DFT results

KRbCd2O3 (R-3m), at 1 GPa
functional: r2SCAN
calculated band gap: 0.00 eV

CrCoNi2B4 (Pm), +1.5% biaxial strain in the (001) plane
functional: PBEsol
calculated band gap: 0.00 eV

Ba3B2As4 (P212121)
functional: r2SCAN
mean atomic volume: 32.0 Å³ per atom

B2 WMo (Pm-3m), -3% uniaxial strain along [111]
functional: LDA
mean atomic volume: 15.0 Å³ per atom

ordered NaCl0.5Br0.5 (R-3m), +2% biaxial strain in the (10-10) plane
functional: GW (G0W0@PBE)
calculated band gap: 6.69 eV

TeSe5 (C2), +2.4% biaxial strain in the (001) plane, other dimensions held
functional: HSE06@PBE
calculated band gap: 0.79 eV

Cs2BaHfS4 (P-3m1)
functional: PET-OMat-S (machine-learned potential)
mean atomic volume: 31.2 Å³ per atom

Ca4HfN4 (P-1), +2% biaxial strain in the (100) plane
functional: r2SCAN
a-axis lattice constant: 6.070 Å
unit cell dimension b: 6.231 Å
c-axis lattice parameter: 9.453 Å
ρ: 4.222 g cm⁻³
mean nearest-neighbour (NN) spacing: 2.234 Å
shortest N–neighbor distance in the first coordination shell: 2.060 Å

GeBi2Sb2Te7 (P-3m1), -1% biaxial strain in the (0001) plane
functional: rev-vdW-DF2
E_strain: 1.546 meV atom⁻¹
⟨σ∥⟩ (tension positive): -0.695 GPa

ScAlO3 (R3c)
functional: PBE
ρ: 3.986 g cm⁻³
mean nearest-neighbour (NN) spacing: 1.925 Å
a-axis lattice constant: 5.100 Å
c-axis lattice parameter: 13.31 Å
average of the 6 shortest interatomic distances from the Al site: 1.940 Å
experiment: ScAlO3 (perovskite, Pnma): density 4.28 g/cm³

Zr2NO (R-3m)
functional: PBEsol
mean atomic volume: 11.8 Å³ per atom

LiGdSe2 (R-3m)
functional: PW91
calculated band gap: 1.08 eV